PBEsol (partly with r²SCAN force constants) + T-matrix and Boltzmann transport predicts that an iron-on-silicon substitution in 4H-SiC in No. 186 (4H polytype, hexagonal (h) Si site, neutral, 1e20 defects/cm³, 300 K, relaxation-time approximation) (remark: the same calculation in r2SCAN missed its lab check; from a small supercell, whose images affect the defect strongly) has a frequency below which phonons carry 50% of the heat of 3.4 THz and a mean free path below which phonons carry 50% of the heat of 1000 nm.